Within HISS, Lu2Co2Al in Immm (remark: doubtful: it relaxed to a cell whose proportions differ from the given one's by over 8%) is found to have a density of states within about 0.2 eV of the Fermi level of 0.333 states/eV per atom.

LaNiIn3 in I-4m2 was studied in LAK, where its density of states within about 0.2 eV of the Fermi level equals 0.593 states/eV per atom.

Ca2Zn3 in P-3m1 was studied in vdW-DF-cx, where its density of states within about 0.2 eV of the Fermi level equals 0.577 states/eV per atom.

Mo3Si2 in P4/mbm (fixed Nb3Si2 cell) was studied in DFT-PBEsol (remark: doubtful: the average over energy may be far from the value at the Fermi level itself, and can even change the other way), where its density of states within about 0.2 eV of the Fermi level equals 0.713 states/eV per atom.

Ti5Ir in Cmmm was studied in WC, where its density of states within about 0.2 eV of the Fermi level equals 1.384 states/eV per atom.

BaScIn2 in P4/mmm (fixed BaYIn2 cell) was studied in vdW-DF-cx, where its density of states within about 0.2 eV of the Fermi level equals 0.831 states/eV per atom and its mean Fermi velocity equals 3.769 10⁵ m/s.

Within DFT-PBEsol, MnRh2Ga in Fm-3m (under uniaxial strain of -0.75% in the [001] direction) is found to have a density of states within about 0.2 eV of the Fermi level of 0.619 states/eV per atom, a mean Fermi velocity of 2.179 10⁵ m/s, a spin polarisation near the Fermi level of 86.94 %, a largest spin moment on one atom of 3.403 μB, an energy relative to the unstrained cell of 0.448 meV/atom and a uniaxial stress, positive in tension of -1.440 GPa.

ScAgGa in P-6m2 (under uniaxial strain of +0.75% in the [1-100] direction) was studied in DFT-HSE06, where its density of states within about 0.2 eV of the Fermi level equals 0.485 states/eV per atom, its mean Fermi velocity equals 5.633 10⁵ m/s, its energy relative to the unstrained cell equals 0.538 meV/atom and its uniaxial stress, positive in tension equals 1.128 GPa.

Ta2WMo2C5 in P3m1 was studied in DFT-r2SCAN, where its density of states within about 0.2 eV of the Fermi level equals 0.410 states/eV per atom.

MnCo2CuN in P4/mmm was studied in DFT-PBEsol, where its density of states within about 0.2 eV of the Fermi level equals 0.961 states/eV per atom, its spin polarisation near the Fermi level equals -16.38 %, its shear modulus (Hill average) equals 93.51 GPa, its Young's modulus (Hill average) equals 243.7 GPa, its elastic constant C11 equals 400.6 GPa and its elastic constant C12 equals 136.9 GPa.

ZrVSi in P4/nmm (fixed NbVSi cell) was studied in DFT-r2SCAN, where its density of states within about 0.2 eV of the Fermi level equals 0.423 states/eV per atom, its Drude plasma energy (mean over directions) equals 4.013 eV, its Drude plasma energy (in the basal plane) equals 4.368 eV, its Drude plasma energy (along c) equals 3.188 eV, its resistivity times mean free path, ρλ (mean over directions) equals 14.67 10⁻¹⁶ Ω m² and its resistivity times mean free path, ρλ (in the basal plane) equals 12.49 10⁻¹⁶ Ω m².

ordered GaSb0.75P0.25 in P-43m was studied in AM05+SOC, where its density of states within about 0.2 eV of the Fermi level equals 0.029 states/eV per atom.

Within DFT-PBEsol, Zn4La in I4/mmm is found to have a density of states within about 0.2 eV of the Fermi level of 0.345 states/eV per atom, a Drude plasma energy (mean over directions) of 4.938 eV, a resistivity times mean free path, ρλ (mean over directions) of 15.56 10⁻¹⁶ Ω m², a resistivity times mean free path, ρλ (in the basal plane) of 18.13 10⁻¹⁶ Ω m² and a resistivity times mean free path, ρλ (along c) of 12.12 10⁻¹⁶ Ω m².

B2 NiMn was studied in HISS, where its density of states within about 0.2 eV of the Fermi level equals 0.127 states/eV per atom, its spin polarisation near the Fermi level equals 100 % and its largest spin moment on one atom equals 4.143 μB.

Within DFT-PBEsol, Zr4Cu in I4/mmm is found to have a density of states within about 0.2 eV of the Fermi level of 0.787 states/eV per atom, a shear modulus (Hill average) of 41.99 GPa, a Young's modulus (Hill average) of 111.5 GPa, an elastic constant C11 of 170.2 GPa, an elastic constant C12 of 60.06 GPa and an elastic constant C13 of 92.42 GPa.

WTaSi2C4 in P3m1 was studied in vdW-DF-cx, where its density of states within about 0.2 eV of the Fermi level equals 0.331 states/eV per atom.

MgZrCo4 in F-43m was studied in DFT-r2SCAN, where its density of states within about 0.2 eV of the Fermi level equals 1.104 states/eV per atom, its spin polarisation near the Fermi level equals -53.04 % and its largest spin moment on one atom equals 1.621 μB.

TiPS in Immm was studied in r²SCAN+rVV10, where its density of states within about 0.2 eV of the Fermi level equals 0.165 states/eV per atom.

CoCuIn2 in Imm2 was studied in DFT-r2SCAN, where its density of states within about 0.2 eV of the Fermi level equals 0.397 states/eV per atom, its mean Fermi velocity equals 5.187 10⁵ m/s, its spin polarisation near the Fermi level equals -24.90 % and its largest spin moment on one atom equals 1.402 μB.

Nb2C in P-3m1 was studied in MS-B86bl, where its density of states within about 0.2 eV of the Fermi level equals 0.405 states/eV per atom and its mean Fermi velocity equals 3.080 10⁵ m/s.

AgZn2 in P-3m1 (fixed PtZn2 cell) was studied in DFT-r2SCAN, where its density of states within about 0.2 eV of the Fermi level equals 0.244 states/eV per atom and its mean Fermi velocity equals 12.14 10⁵ m/s.

HfV4Mo3 in P4/mmm was studied in DFT-PBEsol, where its density of states within about 0.2 eV of the Fermi level equals 1.224 states/eV per atom.

Within DFT-PBEsol, Sc2RuPt in P4/mmm is found to have a density of states within about 0.2 eV of the Fermi level of 0.255 states/eV per atom, a shear modulus (Hill average) of 70.40 GPa, a Young's modulus (Hill average) of 184.1 GPa, an elastic constant C11 of 260.1 GPa, an elastic constant C12 of 115.3 GPa and an elastic constant C13 of 103.7 GPa.

CuAsS in P-3m1 (fixed CuAsSe cell) was studied in HISS+SOC, where its density of states within about 0.2 eV of the Fermi level equals 0.210 states/eV per atom.

Nb2PtAu in Cmmm was studied in OFR2, where its density of states within about 0.2 eV of the Fermi level equals 0.625 states/eV per atom and its mean Fermi velocity equals 5.125 10⁵ m/s.

Within TM, Sn5SSe3Te in R3m (on the lattice of Ge5SSe3Te) is found to have a density of states within about 0.2 eV of the Fermi level of 0.185 states/eV per atom.

Within DFT-PBEsol, Ti2YS in R3m is found to have a density of states within about 0.2 eV of the Fermi level of 1.207 states/eV per atom, a mean Fermi velocity of 1.753 10⁵ m/s, a shear modulus (Hill average) of 30.35 GPa, a Young's modulus (Hill average) of 80.76 GPa, an elastic constant C11 of 124.7 GPa and an elastic constant C12 of 60.01 GPa.

Within DFT-PBEsol, ScS in P-6m2 is found to have a density of states within about 0.2 eV of the Fermi level of 1.333 states/eV per atom, a mean Fermi velocity of 2.240 10⁵ m/s, a shear modulus (Hill average) of 67.20 GPa, a Young's modulus (Hill average) of 166.5 GPa, an elastic constant C11 of 165.9 GPa and an elastic constant C12 of 69.91 GPa.

ordered Hf0.5Zr0.5SeTe in P-3m1 was studied in DFT (LDA), where its density of states within about 0.2 eV of the Fermi level equals 0.258 states/eV per atom.

Within LDA (VWN), Nb2Cu in I4/mcm is found to have a density of states within about 0.2 eV of the Fermi level of 0.914 states/eV per atom.

Within DFT-HSE06, V2NiSi2 in P4/mbm is found to have a density of states within about 0.2 eV of the Fermi level of 0.644 states/eV per atom, a shear modulus (Hill average) of 118.4 GPa, a Young's modulus (Hill average) of 297.8 GPa, an elastic constant C11 of 341.0 GPa, an elastic constant C12 of 126.5 GPa and an elastic constant C13 of 162.1 GPa.

PtCu3Al4 in P4/mmm was studied in SOGGA, where its density of states within about 0.2 eV of the Fermi level equals 0.260 states/eV per atom.